Simulation summary

Q: What does r2SCAN give for Mo2Co3 [R-3m]?
A: The formation energy is 0.18 eV per atom.

Task: estimate the OFR2 result for cubic CuMn2Si [F-43m] (remark: doubtful: the cells may be in different spin or electronic states, so their differences needn't come from the stated change).
Answer: formation energy -0.05 eV per atom

Q: What does SevenNet-l3i5 (machine-learned potential) give for tetragonal BiPbSe2F [P4/nmm]?
A: The formation energy is -0.99 eV per atom.

Q: What does MACE-MPA-0 (machine-learned potential) give for tetragonal ZnPd2Ni4Mo [P-4m2]?
A: The formation energy is -0.13 eV per atom.